DFT results

Sn9Si7 (P3m1) (at 4 GPa) was studied in LDA, where its DOS within ~0.4 eV of EF equals 0.174 states/eV per atom.

Within AM05, Rh5Co (P4/mmm, tetragonal) is found to have a DOS within ~0.4 eV of EF of 1.406 states/eV per atom and a maximum atom-resolved spin moment of 1.561 μB.

Ta2CoIrGe2 (Pmc2_1, orthorhombic) was studied in LDA (remark: doubtful: the average over energy may be far from the value at the Fermi level itself, and can even change the other way), where its DOS within ~0.4 eV of EF equals 0.461 states/eV per atom.

Ta5Mo3N8 (Amm2, orthorhombic) was studied in rVV10, where its DOS within ~0.4 eV of EF equals 0.414 states/eV per atom.

Within LDA, TaCr3S8 (R-3m, rhombohedral) (120° spin structure) is found to have a DOS within ~0.4 eV of EF of 0.646 states/eV per atom, a maximum atom-resolved spin moment of 1.905 μB and an E − E(FM start) of 38.71 meV per Cr atom.

Within r²SCAN, Ti2V4MoWSi4 (Cm, monoclinic) is found to have a DOS within ~0.4 eV of EF of 0.666 states/eV per atom.

Within TPSS, Mn2B (Fddd) is found to have a DOS within ~0.4 eV of EF of 0.984 states/eV per atom.

TiMo3Se6Te2 (Imm2, orthorhombic) (P = 4 GPa) was studied in r2SCAN+rVV10, where its DOS within ~0.4 eV of EF equals 0.382 states/eV per atom.